Computed values

Compound	Space group	System	Method	Remark	Result
Sc$_6$AlN$_7$	No. 12	(001) facet, 13.8 Å thick	HSE06	-	average distance from each atom to its closest neighbor 2.097 angstrom; vertical distance between the film's topmost and bottommost nuclei 12.70 angstrom; min. internuclear distance 2.001 angstrom
Ta3WRu2	-	(101) film, about 9 Å thick ({310} on the underlying cubic axes), with Co for the outermost Ru	GGA-PBEsol	-	average distance from each atom to its closest neighbor 2.595 angstrom; geometric thickness (center to center of the outermost atoms) 7.647 angstrom; d$_{NN}$ between a substituted site and the rest of the film 2.438 angstrom
ZrPd$_2$Al$_5$	No. 139	(100) facet, 4.1 Å thick	r²SCAN	-	average distance from each atom to its closest neighbor 2.561 angstrom; vertical distance between the film's topmost and bottommost nuclei 2.153 angstrom; min. internuclear distance 2.503 angstrom
LaZn$_2$In	No. 51	(001) facet, 23.0 Å thick	r²SCAN	-	average distance from each atom to its closest neighbor 2.801 angstrom; vertical distance between the film's topmost and bottommost nuclei 20.74 angstrom; min. internuclear distance 2.628 angstrom
AgSb$_3$	No. 166	(11$\bar{2}$0) facet, 12.6 Å thick	r²SCAN	doubtful: the cell's symmetry or starting geometry may have kept it from a lower structure	average distance from each atom to its closest neighbor 2.860 angstrom; min. internuclear distance 2.795 angstrom
Hf$_2$S$_3$	-	thin film exposing the (010) face, ~11 Å thick, outermost S replaced by O	GGA-PBEsol	-	average distance from each atom to its closest neighbor 2.303 angstrom; geometric thickness (center to center of the outermost atoms) 7.718 angstrom; d$_{NN}$ between a substituted site and the rest of the film 2.092 angstrom
RuIr$_3$	No. 194	(10$\bar{1}$0) facet, 9.4 Å thick	r²SCAN	-	average distance from each atom to its closest neighbor 2.635 angstrom; vertical distance between the film's topmost and bottommost nuclei 7.546 angstrom; min. internuclear distance 2.610 angstrom
BaFeCoP2	I-4m2	(100) surface, 5.6 Å film	GGA-PBEsol	-	average distance from each atom to its closest neighbor 2.362 angstrom; vertical distance between the film's topmost and bottommost nuclei 4.098 angstrom; min. internuclear distance 2.110 angstrom
MgTi	P4/nmm	(101) surface, 10.9 Å film	r²SCAN	-	average distance from each atom to its closest neighbor 2.794 angstrom; vertical distance between the film's topmost and bottommost nuclei 9.663 angstrom; min. internuclear distance 2.656 angstrom
CuSn$_2$GaO$_4$	No. 12	(100) facet, 11.3 Å thick	HSE06	-	average distance from each atom to its closest neighbor 1.947 angstrom; vertical distance between the film's topmost and bottommost nuclei 10.70 angstrom; min. internuclear distance 1.861 angstrom
Ta$_6$Cr$_5$Mn	No. 71	(001) facet, 19.4 Å thick	r²SCAN	-	average distance from each atom to its closest neighbor 2.633 angstrom; vertical distance between the film's topmost and bottommost nuclei 17.30 angstrom; min. internuclear distance 2.594 angstrom
RuCuZn2	Fm-3m	(110) surface, 4.2 Å film	r²SCAN	-	average distance from each atom to its closest neighbor 2.535 angstrom; vertical distance between the film's topmost and bottommost nuclei 2.587 angstrom; min. internuclear distance 2.505 angstrom
Ca$_4$Sn$_2$N	-	thin film exposing the (001) face, approximately 7 Å thick, indexed in the ordered unit cell, with Cd on the outermost Ca sites	GGA-PBEsol	-	average distance from each atom to its closest neighbor 2.621 angstrom; geometric thickness (center to center of the outermost atoms) 4.611 angstrom; d$_{NN}$ between a substituted site and the rest of the film 2.281 angstrom
Hf$_6$PtP$_2$	No. 189	(10$\bar{1}$0) facet, 12.7 Å thick	r²SCAN	-	average distance from each atom to its closest neighbor 2.680 angstrom; vertical distance between the film's topmost and bottommost nuclei 11.09 angstrom; min. internuclear distance 2.598 angstrom
iron tetranitride	No. 2	(110) facet, 3.6 Å thick	r²SCAN	-	average distance from each atom to its closest neighbor 1.295 angstrom; vertical distance between the film's topmost and bottommost nuclei 5.403 angstrom; min. internuclear distance 1.152 angstrom
Rb2HgGeSe4	I-42m	(001) surface, 17.3 Å film	r²SCAN	-	average distance from each atom to its closest neighbor 2.670 angstrom; vertical distance between the film's topmost and bottommost nuclei 17.03 angstrom; min. internuclear distance 2.329 angstrom